Simulation summary

Q: What does r2SCAN meta-GGA give for cesium hexachlororuthenate (Cs₂RuCl₆) (Fm-3m, No. 225)?
A: The net spin moment is 0.2 μB per atom.

Q: What does SevenNet-l3i5 (machine-learned potential) give for Sr₃Al₂SnGe (Imm2, No. 44)?
A: The Hill-averaged shear modulus G_H is 17.10 GPa, the VRH Young's modulus is 43.86 GPa, the VRH Poisson's ratio is 0.282, the polycrystalline P-wave velocity is 3.773 km/s, the polycrystalline transverse sound velocity is 2.078 km/s and the θ_D from elastic constants is 220.8 K.

Q: What does r2SCAN meta-GGA give for RuRh3Al4 (P4/mmm) (remark: without LO-TO splitting)?
A: The highest phonon wavenumber at q = 0 (without LO–TO splitting) is 416 cm^-1.

Task: estimate the r2SCAN meta-GGA result for WMoPt2 (P4/mmm).
Answer: density 18.28 g/cm^3, mean nearest-neighbour distance 2.713 angstrom, lattice parameter along the a axis 3.837 angstrom, lattice constant c 4.133 angstrom and shortest W–X distance (X any atom) 2.713 angstrom

Q: What does MACE-MPA-0 (machine-learned potential) give for MgCd3Ge8 (R-3m)?
A: The incompressibility is 44 GPa.

Q: What does evGW0@PBEsol give for wurtzite magnesium selenide (+2% biaxial (0001) strain at constant perpendicular cell length)?
A: The calculated E_gap is 4.1 eV.
In experiments on unstrained MgSe (zinc blende, F-43m), the band gap is 4.05 eV (300 K).

Q: What does r2SCAN meta-GGA give for Sr₃Sc₂O₆ (I4/mmm, No. 139)?
A: The softest optical mode frequency at q = 0 (negative if unstable) is 68.72 cm^-1, the mean electronic dielectric constant ε_∞ is 3.735, the orientationally averaged refractive index in the long-wavelength limit is 1.933 and the linear birefringence (e-ray index minus o-ray index) is -0.009.

Task: estimate the DFT (PBEsol) result for MoIrNiZn (I-4m2, No. 119).
Answer: E_form -0.1 eV atom⁻¹

Q: What does DFT-LDA give for Hf4InGeN2 (P-6m2)?
A: The average volume per atom is 15 Å³/atom.

Task: estimate the HSE06 hybrid DFT result for Ta₂NbAl₉ (Fmmm, No. 69) (remark: doubtful: it includes the strain energy of another functional's geometry).
Answer: E_form -0.4 eV atom⁻¹

Task: estimate the r2SCAN meta-GGA result for ZrVSn (I4/mmm, No. 139) (remark: without LO-TO splitting).
Answer: highest phonon wavenumber at q = 0 (without LO–TO splitting) 272 cm^-1

Q: What does PBEsol0 give for KBaYWO₆ (F-43m, No. 216)?
A: The calculated lowest direct band-gap energy E_dir is 4.600 eV.